Calculated properties

Crystal; Symmetry; System; Theory; Remark; Result
hexagonal Nb4SnC3; P63/mmc, #194; -; PET-OMAD-S (machine-learned potential); -; "GH 102.2 GPa; VRH Young's modulus 261.4 GPa; c11 332.4 GPa; c12 119.0 GPa; c13 143.1 GPa; c33 298.4 GPa"
tetragonal In2GaN3; P-4m2, #115; -; PET-OMAD-S+D3(BJ) (machine-learned potential); -; "GH 60.65 GPa; VRH Young's modulus 160.5 GPa; c11 253.2 GPa; c12 71.01 GPa; c13 128.6 GPa; c33 201.0 GPa"
orthorhombic CrPt2; Cmcm, #63; -; SevenNet-0 (machine-learned potential); -; "GH 49.97 GPa; VRH Young's modulus 139.3 GPa; Poisson's ratio (Voigt–Reuss–Hill average) 0.394; speed of sound (longitudinal, polycrystalline) 4.124 km/s; polycrystalline transverse sound velocity 1.725 km/s; elastic Debye temperature θD 237.8 K"
hexagonal KBeP; P63/mmc, #194; -; MACE-MPA-0 (machine-learned potential); -; "GH 33.59 GPa; VRH Young's modulus 82.53 GPa; c11 136.9 GPa; c12 27.21 GPa; c13 12.91 GPa; c33 89.26 GPa"
FeWSe4; P2/c; -; PET-OMat-S (machine-learned potential); -; "GH 62.25 GPa; VRH Young's modulus 152.3 GPa; Poisson's ratio (Voigt–Reuss–Hill average) 0.224; speed of sound (longitudinal, polycrystalline) 4.615 km/s; polycrystalline transverse sound velocity 2.754 km/s; elastic Debye temperature θD 341.7 K"
Sr2CdSb2; Cmc21; -; r²SCAN; -; "GH 20.30 GPa; VRH Young's modulus 50.83 GPa; Poisson's ratio (Voigt–Reuss–Hill average) 0.252; speed of sound (longitudinal, polycrystalline) 3.443 km/s; polycrystalline transverse sound velocity 1.982 km/s"
orthorhombic NaAcPb2S4; Cccm, #66; -; PET-OMat-S+D3(BJ) (machine-learned potential); -; "GH 26.69 GPa; VRH Young's modulus 68.68 GPa; highest zone-center phonon frequency of the computed cell 291.6 cm^-1; E − E(I4/mmm ordering) 20.40 meV/atom; Poisson's ratio (Voigt–Reuss–Hill average) 0.286; speed of sound (longitudinal, polycrystalline) 3.749 km/s"
trigonal Ca2CdO3; P-3m1, #164; -; GGA-PBEsol; -; "GH 63.03 GPa; VRH Young's modulus 161.8 GPa; c11 217.8 GPa; c12 82.09 GPa; c13 79.36 GPa"
rhombohedral LaHAt2; R3m, #160; in the LaFAt2 lattice; r2SCAN+D3(BJ); -; "GH 11.14 GPa; VRH Young's modulus 27.14 GPa; c11 58.91 GPa; c12 13.86 GPa; c13 2.69 GPa"
HfPtSSe3; Cm; -; PET-OMAD-S+D3(BJ) (machine-learned potential); -; "GH 25.95 GPa; VRH Young's modulus 67.61 GPa; Poisson's ratio (Voigt–Reuss–Hill average) 0.303"
rhombohedral Lu5CuSe6S2; R3m, #160; -; PET-MAD-S 1.6 (machine-learned potential); -; "GH 16.45 GPa; VRH Young's modulus 45.28 GPa; c11 86.90 GPa; c12 44.55 GPa; c13 45.53 GPa; c33 105.6 GPa"
tetragonal FeCo2Ga3; P4/mmm, #123; -; PET-OMat-S (machine-learned potential); -; "GH 73.43 GPa; VRH Young's modulus 193.2 GPa; c11 230.8 GPa; c12 151.7 GPa; c13 140.5 GPa; c33 243.3 GPa"
RbRhSe2; R-3m; -; PET-OMat-S (machine-learned potential); -; "GH 26.89 GPa; VRH Young's modulus 68.33 GPa; c11 105.1 GPa; c12 27.99 GPa; c13 30.57 GPa; c33 66.86 GPa"
tetragonal Ta2Mo3; I4/mmm, #139; -; EAM (force field); -; "GH 94.96 GPa; VRH Young's modulus 250.2 GPa; c11 339.1 GPa; c12 172.5 GPa; c13 170.8 GPa; c33 349.7 GPa"
SnPbSSe; P2/m; -; MACE-MPA-0 (machine-learned potential); -; "GH 21.59 GPa; VRH Young's modulus 56.47 GPa; Poisson's ratio (Voigt–Reuss–Hill average) 0.308; speed of sound (longitudinal, polycrystalline) 3.445 km/s; polycrystalline transverse sound velocity 1.816 km/s; elastic Debye temperature θD 199.8 K"
trigonal Sn4HfS4Se6; P3m1, #156; -; PET-OMat-S+D3(BJ) (machine-learned potential); -; "GH 19.25 GPa; VRH Young's modulus 48.27 GPa; c11 110.5 GPa; c12 28.36 GPa; c13 15.06 GPa; c33 26.97 GPa"
PtMn7; P-6m2; -; SevenNet-0 (machine-learned potential); -; "GH 70.85 GPa; VRH Young's modulus 197.1 GPa; c11 398.1 GPa; c12 308.4 GPa; c13 200.7 GPa; c33 501.3 GPa"
tetragonal W3Ru2Ni; P4/mmm, #123; -; PET-OMat-S (machine-learned potential); -; "GH 109.8 GPa; VRH Young's modulus 289.9 GPa; c11 472.1 GPa; c12 119.3 GPa; c13 220.4 GPa; c33 359.9 GPa"
BaAuZn2Ge; I4mm; -; MACE-MPA-0 (machine-learned potential); -; "GH 22.89 GPa; VRH Young's modulus 60.73 GPa; c11 90.48 GPa; c12 28.73 GPa; c13 52.07 GPa; c33 81.84 GPa"
tetragonal MgHf4Co5; P4/mmm, #123; -; MACE-MPA-0 (machine-learned potential); -; "GH 57.33 GPa; VRH Young's modulus 148.9 GPa; c11 203.7 GPa; c12 88.04 GPa; c13 83.41 GPa; c33 195.4 GPa"
hexagonal TiNbGaC; P-6m2, #187; -; PET-OMat-S (machine-learned potential); -; "GH 99.67 GPa; VRH Young's modulus 245.2 GPa; c11 274.8 GPa; c12 85.10 GPa; c13 94.82 GPa; c33 262.0 GPa"
tetragonal NpF4; I41/amd, #141; -; SevenNet-0 (machine-learned potential); doubtful: it relaxed to a cell whose proportions differ from the given one's by over 8%; "GH 12.40 GPa; VRH Young's modulus 33.18 GPa; c11 118.1 GPa; c12 38.33 GPa; c13 22.71 GPa; c33 21.19 GPa"
monoclinic Cd2Ge2Sb3P; C2, #5; -; MACE-MPA-0 (machine-learned potential); -; "GH 12.67 GPa; VRH Young's modulus 34.36 GPa; Poisson's ratio (Voigt–Reuss–Hill average) 0.356; speed of sound (longitudinal, polycrystalline) 3.252 km/s; polycrystalline transverse sound velocity 1.540 km/s; elastic Debye temperature θD 166.4 K"
monoclinic RuNi7Si8; Cm, #8; -; PET-OMat-S (machine-learned potential); -; "GH 69.72 GPa; VRH Young's modulus 183.9 GPa; Poisson's ratio (Voigt–Reuss–Hill average) 0.319; speed of sound (longitudinal, polycrystalline) 6.512 km/s; polycrystalline transverse sound velocity 3.360 km/s; elastic Debye temperature θD 484.2 K"
Rh2Cu7; Fmmm; -; SevenNet-l3i5 (machine-learned potential); -; "GH 42.33 GPa; VRH Young's modulus 116.6 GPa; Poisson's ratio (Voigt–Reuss–Hill average) 0.377; speed of sound (longitudinal, polycrystalline) 4.735 km/s; polycrystalline transverse sound velocity 2.105 km/s; elastic Debye temperature θD 304.2 K"
Cd3Hg3Se5Te; P3m1; -; MACE-MPA-0 (machine-learned potential); -; "GH 13.25 GPa; VRH Young's modulus 35.66 GPa; c11 61.10 GPa; c12 29.67 GPa; c13 25.06 GPa; c33 63.82 GPa"
Mn5Fe2Co3; P4/mmm; -; MEAM (force field); -; "GH 48.69 GPa; VRH Young's modulus 133.2 GPa; c11 185.5 GPa; c12 165.1 GPa; c13 149.8 GPa; c33 216.3 GPa"
tetragonal CaCu6Ga2; P4/mmm, #123; -; PET-OMAD-S (machine-learned potential); -; "GH 32.00 GPa; VRH Young's modulus 85.95 GPa; c11 147.9 GPa; c12 28.49 GPa; c13 91.82 GPa; c33 130.4 GPa"
tetragonal KAlSe2; I4/mcm, #140; -; r²SCAN; -; "GH 18.78 GPa; VRH Young's modulus 46.10 GPa; c11 46.60 GPa; c12 15.31 GPa; c13 10.76 GPa"
rhombohedral MgY2SiO6; R-3, #148; -; r²SCAN; -; "GH 90.15 GPa; VRH Young's modulus 232.7 GPa; c11 342.2 GPa; c12 133.7 GPa; c13 88.99 GPa"
monoclinic Hg6S2Se3Te; Pm, #6; -; Stillinger-Weber (force field); -; "GH 18.96 GPa; VRH Young's modulus 50.94 GPa; Poisson's ratio (Voigt–Reuss–Hill average) 0.344; speed of sound (longitudinal, polycrystalline) 3.135 km/s; polycrystalline transverse sound velocity 1.531 km/s; elastic Debye temperature θD 168.8 K"
tetragonal IrCo8; I4/mmm, #139; -; SevenNet-0 (machine-learned potential); -; "GH 60.00 GPa; VRH Young's modulus 163.8 GPa; c11 305.1 GPa; c12 132.6 GPa; c13 176.9 GPa; c33 238.2 GPa"